First-principles data

| formula | system | theory | remark | result |
|---|---|---|---|---|
| amorphous Al2O3 with 7.2×10¹⁴ OH/cm² | reaction [C2H5S2]* + MoCl5 → Cl* + [C2H5S2]MoCl4 at a full inhibitor layer of 1,2-ethanedithiol (bound by ethanedithiol + OH* → C2H5S2* + H2O; 2.7 per nm²), cell footprint 1.11 nm², gas pressure set to 10 Pa | transition-state theory on rev-vdW-DF2//r2SCAN+rVV10 | not checked against measurements; an unconfirmed saddle; one patch of a glass that a learned potential made; the separated products may be too high; the slab has a lower form; with estimated vibrations | log10 of the net rate per site in s⁻¹ at 250 °C, ignoring competing reactions 4.1; log10 of the net rate per site in s⁻¹ at 400 °C, ignoring competing reactions 4.1; log10 of the net rate per site in s⁻¹ at 550 °C, ignoring competing reactions 3.8 |
| clean (100) surface of TiN | reaction RuCpEt(CO)2 → Ru(C5H5)(CO)2* + Et* (RuCpEt(CO)2 = dicarbonyl(cyclopentadienyl)(ethyl)ruthenium) at a full inhibitor layer of acetic acid (bound by AcOH → C2H3O2* + ½ H2; 5.6 per nm²), cell footprint 1.78 nm², gas pressure set to 10 Pa | transition-state theory on r2SCAN+rVV10 | not checked against measurements; a product has no bond to the surface, and might desorb; an unconfirmed saddle; other bonds change too; the product can fall back, so it assumes a further step that takes 1 s; with estimated vibrations | log10 of the net rate per site in s⁻¹ at 150 °C, ignoring competing reactions -33.1; log10 of the net rate per site in s⁻¹ at 250 °C, ignoring competing reactions -29.6; log10 of the net rate per site in s⁻¹ at 350 °C, ignoring competing reactions -27.2 |
| bare Cu(111) slab | reaction AlH3(NMe3) → AlH3* + NMe3* (AlH3(NMe3) = trihydrido(trimethylamine)aluminium) at a full inhibitor layer of butanethiol (bound by BuSH → C4H9S* + ½ H2; 6.1 per nm²), less one molecule per cell,, cell footprint 1.48 nm², gas pressure set to 10 Pa | transition-state theory on rev-vdW-DF2//r2SCAN+rVV10 | not checked against measurements; a by-product's leaving isn't counted; a higher saddle may lie on the way; from a constrained structure, not a true saddle; other bonds change too; the product can fall back, so it assumes a further step that takes 1 s; the top may be a constrained point on the way into the layer; with estimated vibrations | log10 of the net rate per site in s⁻¹ at 150 °C, ignoring competing reactions -6.2; log10 of the net rate per site in s⁻¹ at 250 °C, ignoring competing reactions -7.5; log10 of the net rate per site in s⁻¹ at 350 °C, ignoring competing reactions -8.4 |
| O-MoH(C5H5)2*-modified a-HfO2 (6.7 OH per square nanometre), the chemisorbed product of O-H* + MoCp2H2 → O-MoH(C5H5)2* + H2 | reaction MoH(C5H5)2* + H2 → MoH2(C5H5)* + CpH, cell footprint 1.19 nm², gas pressure set to 10 Pa | transition-state theory on optB88-vdW//r2SCAN+rVV10 | not checked against measurements; a lower path may exist; one patch of a glass that a learned potential made; the reference surface relaxed to a lower form; with estimated vibrations | log10 of the net rate per site in s⁻¹ at 150 °C, ignoring competing reactions -15.5; log10 of the net rate per site in s⁻¹ at 250 °C, ignoring competing reactions -11.8; log10 of the net rate per site in s⁻¹ at 350 °C, ignoring competing reactions -9.2; log10 of the net rate per site in s⁻¹ at 450 °C, ignoring competing reactions -7.3 |
| hydroxylated wurtzite ZnO(0001), with 5.6 bridging OH per nm² | reaction [C4H9S]* + HfCl4 → Cl* + [C4H9S]HfCl3* at a full inhibitor layer of butanethiol (bound by BuSH + OH* → C4H9S* + H2O; 5.5 per nm²), 1.44 nm² cell, gas at 10 Pa | transition-state theory on r2SCAN+rVV10 | not checked against measurements; from a constrained structure, not a true saddle; in the adsorbed product the ligand only bridges to the surface; other bonds change too; the polar slab has an unscreened field; the product can fall back, so it assumes a further step that takes 1 s; the top may be a constrained point on the way into the layer; the top of the way in, as none of the reaction's own was located; with estimated vibrations | log10 of the net rate per site in s⁻¹ at 150 °C, ignoring competing reactions -23.1; log10 of the net rate per site in s⁻¹ at 250 °C, ignoring competing reactions -19.3; log10 of the net rate per site in s⁻¹ at 350 °C, ignoring competing reactions -18.2 |
| Si0.5Ge0.5(100)-(2×1) slab with one H adsorbed on each atom of the surface dimers | reaction Ge-H* + MoF6 → Ge-F* + MoHF5, cell footprint 1.22 nm², gas pressure set to 10 Pa | transition-state theory on HSE06-D3(BJ)//r2SCAN+rVV10 | r2SCAN+rVV10 missed its lab check on sticking probabilities; a higher saddle may lie on the way; an electron probably moves on adsorption; its electronic state is in doubt; one random arrangement of the alloy; the path was followed in a higher electronic state; with estimated vibrations | log10 of the net rate per site in s⁻¹ at 150 °C, ignoring competing reactions -4.9; log10 of the net rate per site in s⁻¹ at 250 °C, ignoring competing reactions -3.9; log10 of the net rate per site in s⁻¹ at 350 °C, ignoring competing reactions -3.2; log10 of the net rate per site in s⁻¹ at 450 °C, ignoring competing reactions -2.7 |
| amorphous Si3N4 with 4.3 NH2 and 4.3 NH per nm², carrying the product of N-H* + Ru(cymene)(chd) → N-Ru(cymene)(chd·H)* | reaction Ru(cymene)(chd·H)* + H2 → Ru(chd·H)(H2)* + cymene (with the co-reactant's H-H bond parted), cell footprint 1.16 nm², gas pressure set to 10 Pa | transition-state theory on ωB97M-V//r2SCAN+rVV10 | not checked against measurements; a lower path may exist; crowded by its periodic images; its edge-sharing tetrahedra may be unusually reactive; one patch of a glass that a learned potential made; the reference surface relaxed to a lower form; the saddle covers only part of the step; the slab has a lower form; the surface rearranged as it relaxed; with estimated vibrations | log10 of the net rate per site in s⁻¹ at 150 °C, ignoring competing reactions -6.4; log10 of the net rate per site in s⁻¹ at 250 °C, ignoring competing reactions -4.7; log10 of the net rate per site in s⁻¹ at 350 °C, ignoring competing reactions -3.5; log10 of the net rate per site in s⁻¹ at 450 °C, ignoring competing reactions -2.6 |
| amorphous MoO3 with 4.1 OH per nm² (a model of molybdenum's native oxide), carrying the product of O-H* + Ru(acac)2(CO)2 → O-Ru(acac)(CO)2* + Hacac | reaction Ru(acac)(CO)2* + H2 → RuH(CO)2* + Hacac, cell footprint 1.46 nm², gas pressure set to 10 Pa | transition-state theory on rev-vdW-DF2//r2SCAN+rVV10 | not checked against measurements; a lower path may exist; one patch of a glass that a learned potential made; the precursor's own reaction is doubtful | log10 of the net rate per site in s⁻¹ at 150 °C, ignoring competing reactions -18.4; log10 of the net rate per site in s⁻¹ at 250 °C, ignoring competing reactions -14.1; log10 of the net rate per site in s⁻¹ at 350 °C, ignoring competing reactions -11.1; log10 of the net rate per site in s⁻¹ at 450 °C, ignoring competing reactions -9.0 |